Compound  Symmetry  Method  B_0 [GPa]
In₄GaAs₄Sb  R3m, rhombohedral  PET-OMAD-S (machine-learned potential)  53
Ge₃Si₇  Imm2, orthorhombic  PET-OMat-S (machine-learned potential)  77
Zr₂GeSiO₈  I4̄, tetragonal  SevenNet-l3i5 (machine-learned potential)  215
CaMg₃CdO₅  Imm2, orthorhombic  MACE-MPA-0 (machine-learned potential)  130